{"compound": "normal As–As bond in the vicinity of the In0.5Ga0.5As(001)/Al2O3 interface (In0.5Ga0.5As with As termination)", "system": "1.2 Å into the In0.5Ga0.5As from interface 2, the lower As-terminated (001) face of In0.5Ga0.5As against Al2O3, total charge 0, reaction: among the atoms of As-As + HF, a step that breaks As-H, As-As and Al-F and forms As-As, As-H, Al-O, Al-F, O-Al and Al-F", "method": "DFT (r2SCAN)", "remark": "one path at one site in one model; not checked against measurements", "EIS − E(site⁰) − E(HF, gas) [eV]": -0.95, "energy of the reaction-path end point relative to the neutral site and HF at infinite separation [eV]": -1.90}
{"compound": "a regular Si-O bond near the interface of HfO2/SiO2 on Si(110)", "system": "1.0 Å into the amorphous SiO2 from interface 1, the upper (110) face of Si against SiO2, total charge 0, reaction: among the atoms of Si-O + HF, a step that breaks O-H and F-H and forms O-H, Si-F, O-Hf and Si-F", "method": "hybrid DFT (HSE06)", "remark": "one path at one site in one model; an end point may not be fully relaxed; not checked against measurements", "EIS − E(site⁰) − E(HF, gas) [eV]": 0.09, "energy of the reaction-path end point relative to the neutral site and HF at infinite separation [eV]": 0.57}